Computed values

Compound & Space group & System & Method & Remark & Result & expt. \\
\hline
beryllium & #194 & (0001) in-plane biaxial strain of -0.8% & DFT (PBEsol) & - & a-axis lattice constant 2.239 Å; lattice constant c 3.562 Å; mass per unit volume 1.936 g/cm³; average nearest-neighbor distance 2.201 Å; shortest bond length from Be to its first coordination sphere 2.201 Å; distance from Be to its farthest first-shell neighbor 2.239 Å & unstrained Be (HCP, P63/mmc): density 1.85 g/cm³ (298 K); unstrained Be (hex, P63/mmc): a = 2.286, c = 3.584 Å \\
Al4Ga3P2As5 & #8 & (010) in-plane biaxial strain of -1% & DFT-LDA & - & calculated Eg 1.2 eV & - \\
TiZr2C & #194 & (0001) in-plane biaxial strain of +0.8% & PET-OMat-S (machine-learned potential) & - & energy relative to the unstrained structure 1.959 meV per atom; direction-averaged in-plane stress σip (positive for tension) 2.296 GPa & - \\
Pb2HfTiO6 & Amm2 & - & LAK & - & E_f -2.8 eV per atom & - \\
cadmium metagermanate & #167 & (0001) in-plane biaxial strain of -1% & DFT (PBEsol) & doubtful & ε(0) 58 & - \\
PdPtTi2Si2 & #31 & - & DFT-LDA & - & calculated Eg 0.0 eV & - \\
Al6ZrBa & #123 & - & PET-OMat-S (machine-learned potential) & without LO-TO splitting & highest-frequency Γ mode without LO–TO splitting 265 1/cm & - \\
TaSc & #164 & - & PBE+D3(BJ)-ATM+SOC & - & E_f 0.2 eV per atom & - \\
LiNa3S4 & #164 & (0001) in-plane biaxial strain of +1.2% & DFT-LDA & - & effective mass of electrons 0.71 m_0 & - \\
GeSb2S4 & #160 & - & DFT-LDA & - & calculated Eg 0.2 eV & - \\
zinc silicon nitride & #160 & - & PBE+D3(BJ) & - & atomic volume 11 A^3/atom & - \\
hafnium diselenide & - & isolated sheet & HSE06 hybrid DFT & - & calculated Eg 1.1 eV & - \\